Computed values

With HSE06, we obtain for Pd₅In [P-62m, no. 189] (using the Ag₅In cell parameters) a density of electronic states g(E) within roughly 0.2 eV on either side of the Fermi level of 0.457 states/eV per atom.